Computed values

PBEsol run on monoclinic tantalum niobium vanadium nitride (Ta2Nb2VN5) (C2/m, No. 12) finished: density of states N(E) averaged over approximately E_F ± 0.2 eV = 0.465 states/eV per atom
WC run on CaSnSe2Te, 2D sheet, in the PbSnSe2Te lattice finished: density of states N(E) averaged over approximately E_F ± 0.2 eV = 0.821 states/eV per atom
PBE+rVV10L run on NiAs-type iron telluride finished: density of states N(E) averaged over approximately E_F ± 0.2 eV = 0.823 states/eV per atom, mean Fermi velocity ⟨v_F⟩ = 3.508 10⁵ m/s, spin polarization near the Fermi level = -8.62 %, largest local spin magnetic moment μ_spin = 1.553 Bohr magnetons; vs experimental value: FeTe (P4/nmm): ordered moment 2 μB (for Fe, approximate, slightly off-stoichiometric)
PBEsol run on Ti2InC MAX phase, under uniaxial strain of +0.75% in the [11-20] direction finished: density of states N(E) averaged over approximately E_F ± 0.2 eV = 0.309 states/eV per atom, E(ε) − E(0) = 0.671 meV/atom, uniaxial stress (tension positive) = 2.041 GPa
PBE run on orthorhombic TaNbCN (Pmm2, No. 25), under uniaxial strain of -1% in the [010] direction finished: density of states N(E) averaged over approximately E_F ± 0.2 eV = 0.519 states/eV per atom, E(ε) − E(0) = 2.813 meV/atom, uniaxial stress (tension positive) = -7.856 GPa
PBE run on rock-salt LaTe (Fm-3m), +0.75% biaxial strain in the (110) plane finished: density of states N(E) averaged over approximately E_F ± 0.2 eV = 0.743 states/eV per atom, mean Fermi velocity ⟨v_F⟩ = 6.004 10⁵ m/s
PBEsol run on monoclinic titanium zirconium molybdenum carbide (Ti2ZrMoC4) (C2/m, No. 12) finished: density of states N(E) averaged over approximately E_F ± 0.2 eV = 0.346 states/eV per atom
PBE run on cubic barium strontium niobium oxide (BaSrNb2O6) (Fm-3m, No. 225) finished: density of states N(E) averaged over approximately E_F ± 0.2 eV = 0.238 states/eV per atom
PBE run on cubic palladium monosilicide (Pm-3m, No. 221) finished: density of states N(E) averaged over approximately E_F ± 0.2 eV = 0.331 states/eV per atom
PBEsol run on cubic tellurium (Pm-3m, No. 221), under uniaxial strain of -2% in the [110] direction finished: density of states N(E) averaged over approximately E_F ± 0.2 eV = 0.568 states/eV per atom, mean Fermi velocity ⟨v_F⟩ = 15.52 10⁵ m/s, uniaxial stress (tension positive) = -0.311 GPa
PBE run on trigonal Ga2CO (P3m1, No. 156) finished: density of states N(E) averaged over approximately E_F ± 0.2 eV = 0.130 states/eV per atom
rVV10 run on tetragonal chromium(II) bromide (P42/mnm, No. 136), at 3 GPa finished: density of states N(E) averaged over approximately E_F ± 0.2 eV = 0.316 states/eV per atom, spin polarization near the Fermi level = 100 %, largest local spin magnetic moment μ_spin = 3.527 Bohr magnetons, relative enthalpy ΔH vs. the C2/m polymorph = 3.86 meV/atom
r2SCAN run on trigonal WNbS3Te (P3m1, No. 156), (0001) biaxial strain, ε = +2.4% finished: density of states N(E) averaged over approximately E_F ± 0.2 eV = 0.749 states/eV per atom
PW91 run on zincblende SnGe finished: density of states N(E) averaged over approximately E_F ± 0.2 eV = 0.062 states/eV per atom
PBEsol run on B2 PdIn finished: density of states N(E) averaged over approximately E_F ± 0.2 eV = 0.348 states/eV per atom, mean Fermi velocity ⟨v_F⟩ = 10.45 10⁵ m/s, Voigt–Reuss–Hill shear modulus = 33.58 GPa, VRH Young's modulus = 93.12 GPa, elastic tensor component C11 = 157.2 GPa, elastic tensor component C12 = 127.0 GPa
rSCAN run on trigonal VReS3Se (P3m1, No. 156) finished: density of states N(E) averaged over approximately E_F ± 0.2 eV = 0.487 states/eV per atom, spin polarization near the Fermi level = -5.47 %, largest local spin magnetic moment μ_spin = 0.819 Bohr magnetons